Relaxed structures from a DFT study of Re on Mo's site next to Se on S's site in MoS2 (P63/mmc); 2H polytype, at the measured lattice

They can include metastable forms, forms that only their symmetry keeps from distorting, and reference structures, such as a clean host or a free molecule. Many lattices were held, and may come from another functional. Learned potentials proposed many of the starting structures, and made any amorphous part.

A supercell with the defect (39 Mo, 1 Re, 79 S and 1 Se atoms, charge -1), relaxed in r2SCAN:
120
Lattice="12.676 0 0 1.5845 -2.7444 -12.324 1.5845 13.7222 0" pbc="T T T"
S 12.595 -1.88 -10.874
S 6.344 -1.83 -10.826
S 9.486 -1.845 -10.806
S 7.952 0.917 -10.81
S 11.112 0.897 -10.805
S 14.318 0.852 -10.753
S 4.805 0.95 -10.805
S 12.699 3.631 -10.804
S 3.185 3.684 -10.822
S 6.356 3.688 -10.808
S 9.521 3.654 -10.803
S 4.751 6.43 -10.805
S 7.917 6.418 -10.806
S 11.088 6.388 -10.806
S 14.257 6.401 -10.803
S 9.485 9.143 -10.803
S 12.652 9.13 -10.803
S 3.155 9.166 -10.801
S 6.314 9.185 -10.803
S 3.123 -1.743 -10.703
Mo 11.086 -0.959 -9.251
Mo 7.914 -0.922 -9.251
Mo 9.53 1.82 -9.252
Mo 12.704 1.805 -9.252
Mo 6.383 1.859 -9.252
Mo 4.756 4.599 -9.251
Mo 7.935 4.589 -9.252
Mo 11.107 4.559 -9.251
Mo 14.275 4.568 -9.25
Mo 3.157 7.331 -9.251
Mo 6.333 7.346 -9.251
Mo 9.502 7.314 -9.251
Mo 12.665 7.305 -9.25
Re 1.356 -1.01 -9.242
Mo 4.855 -0.852 -9.24
Mo 3.262 1.89 -9.247
Mo 11.069 10.049 -9.25
Mo 4.732 10.075 -9.239
Mo 7.91 10.078 -9.246
Mo 14.22 10.072 -9.245
S 1.637 0.863 -7.743
S 7.953 0.92 -7.694
S 11.111 0.9 -7.699
S 4.814 0.961 -7.69
S 12.697 3.631 -7.698
S 3.186 3.688 -7.677
S 6.358 3.689 -7.695
S 9.521 3.654 -7.701
S 4.752 6.429 -7.698
S 7.917 6.417 -7.696
S 11.088 6.387 -7.696
S 14.257 6.4 -7.697
S 9.489 9.141 -7.695
S 12.649 9.128 -7.694
S 3.151 9.153 -7.691
S 6.321 9.173 -7.69
S 7.941 11.893 -7.666
S 11.071 11.879 -7.696
S 14.167 11.844 -7.618
Se 4.713 11.972 -7.58
S 1.578 -0.911 -4.629
S 4.752 -0.91 -4.632
S 7.922 -0.913 -4.635
S 11.089 -0.913 -4.635
S 3.167 1.831 -4.633
S 6.339 1.833 -4.637
S 9.509 1.829 -4.637
S 12.676 1.83 -4.636
S 1.585 4.574 -4.635
S 4.754 4.577 -4.636
S 7.924 4.575 -4.638
S 11.093 4.575 -4.636
S 3.168 7.321 -4.633
S 6.338 7.321 -4.636
S 9.508 7.319 -4.636
S 12.677 7.319 -4.634
S 4.752 10.065 -4.634
S 7.922 10.065 -4.637
S 11.091 10.063 -4.636
S 14.259 10.065 -4.634
Mo 1.581 0.917 -3.076
Mo 4.754 0.919 -3.078
Mo 7.923 0.918 -3.081
Mo 11.091 0.916 -3.078
Mo 3.171 3.662 -3.079
Mo 6.339 3.662 -3.081
Mo 9.509 3.659 -3.082
Mo 12.676 3.66 -3.079
Mo 1.585 6.404 -3.078
Mo 4.755 6.406 -3.081
Mo 7.924 6.405 -3.081
Mo 11.092 6.404 -3.08
Mo 9.506 9.149 -3.08
Mo 12.676 9.15 -3.078
Mo 3.168 9.152 -3.077
Mo 6.339 9.151 -3.08
Mo 4.751 11.895 -3.078
Mo 7.921 11.894 -3.081
Mo 11.09 11.893 -3.08
Mo 14.257 11.893 -3.078
S 3.168 1.832 -1.522
S 6.339 1.834 -1.525
S 9.507 1.831 -1.524
S 12.673 1.832 -1.521
S 1.585 4.574 -1.523
S 4.757 4.578 -1.524
S 7.925 4.576 -1.527
S 11.093 4.574 -1.523
S 3.17 7.32 -1.524
S 6.34 7.32 -1.526
S 9.507 7.319 -1.525
S 12.676 7.319 -1.523
S 1.583 10.065 -1.521
S 4.754 10.066 -1.523
S 7.922 10.066 -1.524
S 11.09 10.063 -1.524
S 3.166 12.81 -1.519
S 6.336 12.81 -1.523
S 9.506 12.809 -1.525
S 12.672 12.807 -1.522
